Calculated properties

CaGa2O4 in Pna21, Ga on Ca's site, site 4a at 0.18 0.49 0.05, in the growth that favours it most by r2SCAN with HSE06 band edges -> formation energy ΔE_f with the Fermi level at the center of the bandgap 0.21 eV
Ga5As3Se3 in Pmm2, interstitial Se, in the growth that favours it most by r2SCAN+rVV10 with HSE06 band edges (remark: further charges may be stable) -> formation energy ΔE_f with the Fermi level at the center of the bandgap 1.86 eV
MgSn₂O₅ in Cmcm, Sn-site vacancy (VSn), in the growth limit that most favours this defect by r2SCAN with HSE06 band edges (remark: further charges may be stable) -> formation energy ΔE_f with the Fermi level at the center of the bandgap 6.66 eV
Ge5Si11 in Cm, C on Ge's site, site 2a at 0.53 0 0.61, in the growth that favours it most by r2SCAN with HSE06 band edges -> formation energy ΔE_f with the Fermi level at the center of the bandgap 2.25 eV